DFT results

Q: What does SG4 give for Ni2PtCoSi4 (Amm2, orthorhombic) (60% unlike-species pairs, Amm2 ordering)?
A: The DOS within ~0.4 eV of EF is 0.397 states/eV per atom and the relative energy taking the I4mm atomic ordering with 100% unlike-species pairs as zero is 0.011 meV atom⁻¹.

Q: What does vdW-DF give for AgPt6Zr (P4/mmm, tetragonal) (remark: doubtful: it includes the strain energy of another functional's geometry)?
A: The ΔHf is -0.5 eV/atom.

Task: estimate the r2SCAN result for PtCs4O4 (C2/m, monoclinic) ((001) plane strained biaxially by +1.5%).
Answer: a-axis length 10.44 angstrom, lattice parameter b 6.814 angstrom, c-axis length 6.635 angstrom, mass per unit volume 5.854 g/cc, mean nearest-neighbor separation 2.402 angstrom and shortest O nearest-neighbour distance 1.950 angstrom

Q: What does HSE06 give for Zn2SrK2Se3S (P1, triclinic) (44% unlike-species pairs, P1 ordering)?
A: The ΔHf is -1.3 eV/atom.

Task: estimate the r2SCAN result for Al3GaMn (Imma, orthorhombic) (remark: doubtful: it includes the strain energy of another functional's geometry).
Answer: ΔHf -0.1 eV/atom

Q: What does HSE06 give for In2GaAs3 (C2/m) (remark: doubtful: it includes the strain energy of another functional's geometry)?
A: The ΔHf is -0.1 eV/atom.

Task: estimate the HSE06 result for Co4Ge (C2/c, monoclinic) (remark: doubtful: it includes the strain energy of another functional's geometry).
Answer: ΔHf 0.0 eV/atom

Task: estimate the PBEsol result for Ga3CoSc3Ge2 (P-62m, hexagonal).
Answer: bulk modulus B0 108 GPa

Q: What does PBEsol give for Al6MoO12 (R-3)?
A: The ΔHf is -2.8 eV/atom.

Q: What does r2SCAN give for K2SBr3Cl3 (Fmm2)?
A: The median energy of optical transitions is 3.948 eV.

Task: estimate the LDA result for Ar (Fm-3m) (at 4 GPa).
Answer: shear modulus (VRH average) 11.56 GPa, Hill-averaged Young's modulus 30.66 GPa, stiffness matrix element C11 37.84 GPa, stiffness matrix element C12 25.20 GPa and stiffness matrix element C44 17.31 GPa
As measured, Ar (solid, Fm-3m) at ambient pressure has a shear modulus of 1 GPa (76.8 K, Hill average of single-crystal elastic constants) and a Young's modulus of 3.5 GPa (0 K).

Task: estimate the r2SCAN result for NiPt2Fe2Mn (P4/mmm, tetragonal) (remark: not the ground state).
Answer: ΔHf -0.3 eV/atom

Task: estimate the MACE-MPA-0 (machine-learned potential) result for AgNi2Sc3 (P4/mmm, tetragonal).
Answer: ΔHf -0.4 eV/atom

Task: estimate the r2SCAN result for W2ZnLa2Sr2O12 (R-3, rhombohedral) (remark: doubtful).
Answer: electron effective mass 2.21 m0

Q: What does HSE06 give for CmO2 (Fm-3m, cubic) ((111) biaxial strain, ε∥ = -1.5%, ε⊥ = 0)?
A: The net magnetization is 2.0 μ_B/atom.

Q: What does PET-OMat-S (machine-learned potential) give for Pb3Sn2S2Se3 (R3m, rhombohedral) (remark: without LO-TO splitting)?
A: The ω_max(Γ) is 210 cm-1.